First-principles data

With r2SCAN on r2SCAN+rVV10 geometries, we obtain for one HF molecule in amorphous SiO2 of ordinary density, built by bond switching (at one cell's bottleneck, in a ring of 8 Si and 8 O atoms, centred 2.02 Å from the nearest atom of the undisturbed glass, closest contact H to O 1.50 Å) (remark: not checked against measurements; the glass is a bond-switching model) a barrier to permeation (highest point of the easiest path through the glass, relative to the free gas) of 0.35 eV and a barrier to diffusion (highest point of the easiest path through the glass, relative to the lowest site) of 0.79 eV. Calculations on one Kr atom in glassy GeS2 (at one cell's bottleneck, centred 2.36 Å from the nearest atom of the undisturbed glass, closest contact Kr to S 3.19 Å) with r2SCAN+rVV10 (remark: not checked against measurements; a learned potential made the glass; what the saddle joins is unconfirmed; the barrier is only a lower bound for its path) yield a barrier to permeation (highest point of the easiest path through the glass, relative to the free gas) of 0.81 eV, a barrier to diffusion (highest point of the easiest path through the glass, relative to the lowest site) of 1.01 eV and a zero-point correction to the barrier to permeation of 0.01 eV. Calculations on one He atom in glassy GeSe (at one cell's bottleneck, centred 2.15 Å from the nearest atom of the undisturbed glass, closest contact He to Se 2.60 Å) with rev-vdW-DF2 on r2SCAN+rVV10 geometries (remark: not checked against measurements; a learned potential made the glass) yield a barrier to permeation (highest point of the easiest path through the glass, relative to the free gas) of 0.66 eV and a barrier to diffusion (highest point of the easiest path through the glass, relative to the lowest site) of 0.68 eV. With PBE0-D3(BJ) on r2SCAN+rVV10 geometries, we obtain for one triplet O2 molecule in amorphous ZrSiO4 (at one cell's bottleneck, in a ring of 1 Zr, 5 Si and 6 O atoms, centred 1.55 Å from the nearest atom of the undisturbed glass, closest contact O to Zr 2.33 Å) (remark: not checked against measurements; a learned potential made the glass; the search can miss sites where the gas takes an electron or reacts; a lower path may be missing) a barrier to permeation (highest point of the easiest path through the glass, relative to the free gas) of 2.41 eV and a barrier to diffusion (highest point of the easiest path through the glass, relative to the lowest site) of 2.35 eV.